DFT results

| Formula | Space group | System | Method | Result |
|---|---|---|---|---|
| Zr2TiCo2Si3 | Cmc21 | - | r2SCAN+SOC | density of states within about 0.4 eV of the Fermi level 0.731 states/eV per atom |
| rhombohedral Sr₈AuN₄ | R3̄m, No. 166 | [112̄0]–[0001] shear strain: +1.2% | LDA | density of states within about 0.4 eV of the Fermi level 0.246 states/eV per atom; energy relative to the unstrained cell 0.123 meV/atom; shear stress 0.127 GPa |
| monoclinic Y₃PS₂ | C2/c, No. 15 | - | PBEsol | density of states within about 0.4 eV of the Fermi level 0.354 states/eV per atom; energy relative to the Immm order 0.098 meV/atom |
| monoclinic In₂GaAs₃ | C2/m, No. 12 | -2% (001) biaxial strain | PBEsol | density of states within about 0.4 eV of the Fermi level 0.331 states/eV per atom; energy relative to the unstrained cell 9.347 meV/atom; mean in-plane stress, positive in tension -3.520 GPa |
| monoclinic Zr₃Ta₅Si₈ | Pm, No. 6 | - | AM05 | density of states within about 0.4 eV of the Fermi level 0.480 states/eV per atom |
| orthorhombic Pt₄NiGa | Cmmm, No. 65 | ferromagnetic configuration | r2SCAN | density of states within about 0.4 eV of the Fermi level 0.616 states/eV per atom; spin polarisation near the Fermi level -25.77 %; largest spin moment on one atom 0.859 μB |
| NiP | Pnma | on the lattice of RuP | optB88-vdW | density of states within about 0.4 eV of the Fermi level 0.565 states/eV per atom |
| Hf3TaS2Te5Se | Pm | +3% biaxial strain in the (010) plane | LDA | density of states within about 0.4 eV of the Fermi level 0.411 states/eV per atom |
| monoclinic LaScPd₂InGa | P2/m, No. 10 | - | r2SCAN-L | density of states within about 0.4 eV of the Fermi level 0.706 states/eV per atom |
| hexagonal ordered Ti₁.₅Zr₀.₅BiP | P6̄m2, No. 187 | external pressure of 5 GPa | r2SCAN | density of states within about 0.4 eV of the Fermi level 0.455 states/eV per atom |
| trigonal ordered Hf₀.₈Zr₀.₂S₁.₈Te₀.₂ | P3m1, No. 156 | - | HSE06+D3(BJ) | density of states within about 0.4 eV of the Fermi level 0.148 states/eV per atom |
| tetragonal V₂Ir₃Zn | P4/mmm, No. 123 | - | LDA | density of states within about 0.4 eV of the Fermi level 0.857 states/eV per atom |